DFT results

Within LDA, Mg6S5 (space group No. 12) (remark: doubtful: it includes the strain energy of another functional's geometry) is found to have a heat of formation of -1.34 eV/atom.